Computed values

Task: estimate the r2SCAN with HSE06 band edges result for interstitial Na in C-type lanthanum sesquioxide (remark: a lower state may be missing; a further charge may be stable).
Answer: maximum stable charge state, q<sub>max</sub> 1 e and lowest thermodynamically stable charge state 0.00 e

Task: estimate the r2SCAN result for an SnS-type monolayer of Si<sub>2</sub>SSe (Si and S above, Si and Se below) (relaxed from a polar start) (remark: not checked against measurements; the polarization's branch is taken from another method; another form is lower than the polar one).
Answer: 2D in-plane polarisation 622 pC/m and Z<sub>eff</sub> per metal atom over its polar displacement 3.9 e

Task: estimate the PBEsol on r2SCAN geometries result for a Pd-for-W substitution in tungsten monocarbide (WC) [#187] (remark: not checked against measurements).
Answer: Pd impurity formation energy, referenced to bulk Pd and bulk W 3.60 eV

Task: estimate the LDA result for a parallel bilayer of GaSe sliding from AbbA BccB to AbbA CaaC stacking (at -4% biaxial strain, sites lettered from the bottom, anions in capitals) (remark: the same calculation in r2SCAN+rVV10 missed its lab check).
Answer: shear domain-wall width w from the Frenkel-Kontorova (FK) model 4.95 nm

Task: estimate the PBEsol result for the band of the symmetric Ru-C stretch of C bonded to O and Ru (mixed with the skeletal bend at C bonded to O and Ru; one mode per cell) at the reacting site after the step Ru(chd)(CO)3 → Ru(chd)(CO)2* + CO (chd = 1,3-cyclohexadiene) on hydroxyl-terminated α-Al<sub>2</sub>O<sub>3</sub>(0001) (15.3 μ-OH/nm²) (1.4 nm² cell) (remark: the product may have lower forms).
Answer: d<sub>avg</sub> of the bonds involved in the stretching mode 1.868 angstrom

Q: What does r2SCAN+rVV10 give for a C atom (in C8H13Pt; bonded to 3 H and Pt; one of 2 alike) of reacted Pt(MeCp)Me3 (split into C8H13Pt (on Ge) and CH3 (on Ge)) on adsorbate-free Ge(100) with buckled Ge-Ge dimers in a p(2×2) arrangement (coverage 0.78 per nm²) (remark: other products may be lower)?
A: The r(C-H) is 1.09 angstrom, the r(C-Pt) is 2.08 angstrom and the height along the surface normal, measured from the adsorbate-free slab's topmost heavy atom is 2.4 angstrom.

Task: estimate the HSE06 ΔSCF on r2SCAN+rVV10 geometries result for a Mo atom (bonded to O and 4 Cl, and to O of the surface) of intact adsorbed MoOCl4 on bare monoclinic-phase ZrO<sub>2</sub> (-111) substrate (coverage 0.75 per nm²) (remark: its lab check passed, but had no case like this; partly dissociated, with a bond stretched by over 18%; its calibration, in a metal, may not carry over; less sure, as electrons probably drifted into a level that the hole pulls down; functionals disagree widely; less sure for a transition metal in a compound).
Answer: E<sub>B</sub>(Mo 3d5/2) (adsorbate-free surface E<sub>vac</sub> = 0, calibrated to one experimental line) 238.60 eV

Task: estimate the harmonic transition-state theory on r2SCAN+rVV10//rev-vdW-DF2 result for the reaction AlH(CH3)Cl* → AlH(CH3)* + Cl* on Al/Ru-terminated RuAl(110) (remark: the same calculation in rev-vdW-DF2 missed its lab check on barriers; the slab's lower magnetic state isn't used).
Answer: log10 k<sub>f</sub>(200 °C) in s⁻¹ 11.7, log10 k<sub>f</sub>(300 °C) in s⁻¹ 11.9, log10 k<sub>f</sub>(400 °C) in s⁻¹ 12.0, log10 of the reverse rate constant in s⁻¹ at 300 °C, per site at unit coverages 10.1 and log10 γ at 300 °C, γ = reaction probability per gas-surface collision 0.0